First-principles data

Calculations on the cleavage of the Si–O bond in the Ga silicate model cluster Si(OH)$_3$-OGa(OH)$_2$(H$_2$O) by aqueous H$_3$PO$_4$ (3 added explicit waters, c(etchant) = 1 mol/L, along the associative path) with r²SCAN-D4/SMD//B3LYP-D4 (remark: this method missed its lab check; in ωB97M-V/SMD it lies below a neighboring minimum, so is no barrier from that side; includes the metal's uptake of water; the metal may hold too few waters; forms with a further bridge, which can be much lower, were left out) yield a relative free energy of TS2 at 25 °C (Si-O cleavage, separated reactants taken as zero) of 21.9 kJ/mol.
Calculations on F adatom on Ir(111) precovered with 7.8 O atoms per nm² (1.03 nm² surface supercell) with optB88-vdW//rev-vdW-DF2 (remark: the same calculation in rev-vdW-DF2 missed its lab check on clean surfaces) yield an adsorption energy E$_{ads}$ (negative = bound) of -3.24 eV and a ΔΔE_ads vs. clean surface (positive = weaker binding) of 0.37 eV.